freestanding (011)-oriented HfO2 thin film 8 cation layers thick, cut from the ferroelectric orthorhombic Pca2_1 phase, polar along c, F⁻ addition (positive face) paired with O-to-F exchange (negative face), 2 of each per cell, in-plane area 37 Å² by r2SCAN+rVV10 (remark: not checked against measurements; it may have no barrier to the lower form; only metastable) → change from the bulk in the spacing between cation layers 7 and 8 (counted from the polarization's positive face) -3.6 %
freestanding (011)-oriented Hf0.5Zr0.5O2 thin film 8 cation layers thick, cut from the ferroelectric orthorhombic Pca2_1 phase, polar axis c, Hf and Zr in alternate planes, at -3% biaxial strain, with 1 × (OH⁻ added on the positive face and H⁺ added on the negative face) per 35 Å² cell by r2SCAN+rVV10 (remark: not checked against measurements) → change from the bulk in the spacing between cation layers 7 and 8 (counted from the polarization's positive face) -9.5 %
freestanding (101)-oriented ZrO2 thin film 8 cation layers thick, cut from the ferroelectric orthorhombic Pca2_1 phase, polar c direction, ε∥ = +1.5% (biaxial), both faces bare by r2SCAN+rVV10 (remark: this method missed its lab check; it may have no barrier to the lower form; only metastable) → change from the bulk in the spacing between cation layers 7 and 8 (counted from the polarization's positive face) -18.6 %